| formula | space group | system | functional | result |
|---|---|---|---|---|
| half-Heusler ScPtSn | - | - | PBEsol | total magnetic moment per atom 0.00 Bohr magnetons per atom |
| Ga2AlP3 | Cmc21, orthorhombic | - | r2SCAN | V/N 20.4 Å³/atom |
| KCuTiS3 | Pnma | - | r2SCAN | computed E_g 0.32 eV |
| Fe3PtN | Pm-3m, cubic | - | PBEsol | mean current spin polarization ⟨P⟩ (e-ph scattering only) 54 %; maximum current spin polarization in any direction (electron–phonon scattering only) 54 %; absolute value of the average spin polarisation of the phonon-limited current 54 %; e-ph-limited resistivity at 300 K, minimised over current direction 23.37 μΩ cm |
| KGeF5 | P212121, orthorhombic | - | r2SCAN | total magnetic moment per atom 0.00 Bohr magnetons per atom |
| Sr3Ag4I | R-3m, rhombohedral | - | r2SCAN+rVV10, for the best-conducting or the mean polarisation | lowest plasmon energy (best-conducting or mean polarization) 3.64 eV |
| NaHg2AlBr6 | P1, triclinic | - | HSE06 | computed E_g 4.02 eV |
| YSeCl | Pmmn, orthorhombic | gap: HSE06, wavelength: 589, thickness: 500 | an independent-particle absorption spectrum (r2SCAN+D4, shifted to HSE06's gap) | computed absorption onset relative to the band gap 0.62 eV; spread in the absorption edge across light polarizations 0.19 eV; absorption coefficient at 589 nm 0.00 per μm; theoretical maximum solar cell efficiency for a film 500 nm thick 0.2 %; refractive index at 589 nm 2.26; Δn at 589 nm 0.316 |
| ReO3-type UO3 | - | - | r2SCAN | total magnetic moment per atom 0.00 Bohr magnetons per atom |
| Ca2BCN | Cm, monoclinic | - | r2SCAN | formation energy per atom -0.80 eV atom⁻¹ |
| K2TaSbO6 | P23, cubic | - | r2SCAN | total magnetic moment per atom 0.00 Bohr magnetons per atom |
| Ru4CuGa3 | Im-3m, cubic | - | PBE | formation energy per atom -0.12 eV atom⁻¹ |
| SrMgGe2O6 | R3 | - | HSE06 | total magnetic moment per atom 0.00 Bohr magnetons per atom |
| Li2PbZrF8 | I-4, tetragonal | - | r2SCAN | V/N 12.5 Å³/atom |
| SrInAl | Pnma, orthorhombic | - | PBE | V/N 27.8 Å³/atom |
| Ni3In2S2 | R-3m, rhombohedral | - | r2SCAN+rVV10 | density 7.06 g/cm³; energy relative to competing phases -74 meV atom⁻¹; atomisation energy per atom 4.24 eV atom⁻¹; DOS at the Fermi level 0.42 per eV per atom |